Simulation summary

Within rVV10, B3N2P in P63/mmc, no. 194 is found to have a lattice constant a of 2.809 Å, a lattice constant c of 20.43 Å, a density of 2.175 g/cm³ and a mean distance to the nearest neighbour of 1.622 Å.